DFT results

| crystal | symmetry | system | functional | ionization energy [eV] |
|---|---|---|---|---|
| GaBe₂CuS₄ | I4̄2m, no. 121 | (110) face, terminated by Be₂S₂ over CuGaS₂, from the bulk band edges | hybrid DFT (HSE06) | 6.5 |
| InZn₂AgTe₄ | I4̄2m, no. 121 | (110) face, terminated by AgInTe₂ over Zn₂Te₂, from the bulk band edges | hybrid DFT (HSE06) | 5.4 |
| Sc₂Ba₃O₅F₂ | I4/mmm, no. 139 | (001) face, terminated by F over Ba, from the bulk band edges | DFT (r2SCAN) | 3.5 |
| InAlAs2 | R3m | (01-18) surface, ending in InAlAs over As, from the bulk band edges | hybrid DFT (HSE06) | 5.2 |
| AgCaSb | P6₃mc, no. 186 | (101̄0) face, terminated by AgSb over 2 Ca, from the bulk band edges | r2SCAN+rVV10 | 4.2 |
| Mg2TeS | I-42d | (101) surface, ending in half a plane of Te over Mg, from the bulk band edges | r2SCAN+rVV10 | 6.4 |
| Dion–Jacobson Nb₂LaRbO₇ | Imma, no. 74 | (010) face, terminated by half a layer of Rb over O, from the bulk band edges | DFT (r2SCAN) | 4.8 |
| CuN₂H₆Br | C2/c, no. 15 | (010) face, terminated by 2 H over H₂Br, from the bulk band edges | hybrid DFT (HSE06) | 4.7 |
| CdI2-type MgI2 | P-3m1 | (0001) surface, ending in I over Mg, from the bulk band edges | hybrid DFT (HSE06) | 7.0 |
| UAuRbSe₃ | Cmcm, no. 63 | (010) face, terminated by half a layer of Rb over 2 Se, from the bulk band edges | r2SCAN+rVV10 | 2.4 |
| Cu₂Ca₃O₄Br₂ | I4/mmm, no. 139 | (001) face, terminated by Br over Ca, from the bulk band edges | hybrid DFT (HSE06) | 7.1 |
| Na₂PdN₄O₁₂ | P2₁/c, no. 14 | (010) face, terminated by half a layer of O over N, 2 O, half a layer of O, O, N, Na, O, Pd, O, Na, N, O, 2 O, 2 O, N, N, 2 O, 2 O and O, from the bulk band edges | hybrid DFT (HSE06) | 8.6 |
| HfZrO4 | P4/nbm | (111) surface, ending in O over 2 O, from the bulk band edges | DFT (r2SCAN) | 7.6 |
| ZnNi4O5 | Immm | (011) surface, ending in half a plane of Zn over O, from the bulk band edges | hybrid DFT (HSE06) | 5.5 |
| AlBa₂SbO₆ | Fm3̄m, no. 225 | (100) face, terminated by Ba₂O₂ over AlSbO₄, from the bulk band edges | hybrid DFT (HSE06) | 4.2 |
| HfPtSr₂O₆ | P2₁/c, no. 14 | (010) face, terminated by 2 O over Sr₂PtHfO₂, from the bulk band edges | hybrid DFT (HSE06) | 6.4 |
| VBiCa₂O₆ | Cmc2₁, no. 36 | (010) face, terminated by half a layer of O over VO, from the bulk band edges | hybrid DFT (HSE06) | 7.4 |
| MgGeP₂O₈ | C2/m, no. 12 | (001) face, terminated by half a layer of Ge over O, from the bulk band edges | hybrid DFT (HSE06) | 7.2 |
| diniobium trioxide | R3̄, no. 148 | (011̄2) face, terminated by NbO (out of NbO₂) over O (out of NbO₂) and NbO, from the bulk band edges | hybrid DFT (HSE06) | 3.4 |
| Ba(O2)2 | P21/c | (010) surface, ending in O over O and Ba, from the bulk band edges | hybrid DFT (HSE06) | 6.3 |
| Mn₂GeS₄ | Pnma, no. 62 | (010) face, terminated by half a layer of Mn over S, from the bulk band edges | hybrid DFT (HSE06) | 5.6 |
| Ga₂In₆PtO₈ | Fm3̄m, no. 225 | (111) face, terminated by 3 O over In₃Ga, from the bulk band edges | hybrid DFT (HSE06) | 5.7 |
| Mo₂Zn₃O₉ | P2₁/m, no. 11 | (001) face, terminated by O over O and Mo, from the bulk band edges | hybrid DFT (HSE06) | 9.0 |
| V₄NiS₈ | C2/m, no. 12 | (312̄) face, terminated by S over S and V, from the bulk band edges | DFT (r2SCAN) | 5.6 |